* CoNiAl [Cm], +2% (001) biaxial strain: PET-OMat-S (machine-learned potential) ΔE vs. the undeformed cell 6.503 meV atom⁻¹, mean in-plane stress σ∥ (positive = tensile) 4.342 GPa
* ZrTi3O8 [Cmmm], -1.6% (010) biaxial strain: PET-OMat-S (machine-learned potential) ΔE vs. the undeformed cell 10.67 meV atom⁻¹, mean in-plane stress σ∥ (positive = tensile) -9.856 GPa
* NaSbBr2Cl2 [Pm], +3% equibiaxial strain in (100), other strain components zero: PET-MAD-S 1.6+D3(BJ) (machine-learned potential) ΔE vs. the undeformed cell 6.575 meV atom⁻¹, mean in-plane stress σ∥ (positive = tensile) 1.113 GPa
* 2H-AuAlO2 [P63/mmc], +0.5% biaxial strain in the (0001) plane: SevenNet-0 (machine-learned potential) ΔE vs. the undeformed cell 0.503 meV atom⁻¹, mean in-plane stress σ∥ (positive = tensile) 1.390 GPa
* Ga2Al3As3Sb2 [R3m], +3% biaxial strain in the (11-20) plane: SevenNet-l3i5 (machine-learned potential) ΔE vs. the undeformed cell 14.21 meV atom⁻¹, mean in-plane stress σ∥ (positive = tensile) 2.808 GPa
* beta-Si3N4 [P63/m], +3% uniaxial strain along [0001], other dimensions held: PET-OMat-S (machine-learned potential) ΔE vs. the undeformed cell 14.32 meV atom⁻¹, uniaxial stress (tension positive) 13.99 GPa
* InGaAl2P4 [Pm], under +2.25% shear between [001] and [100]: PET-MAD-S 1.6 (machine-learned potential) ΔE vs. the undeformed cell 1.354 meV atom⁻¹, σ_shear 0.838 GPa
* In4TeSeS2 [P3m1], +1% (0001) biaxial strain: PBE+D3(BJ) ΔE vs. the undeformed cell 1.259 meV atom⁻¹, mean in-plane stress σ∥ (positive = tensile) 0.694 GPa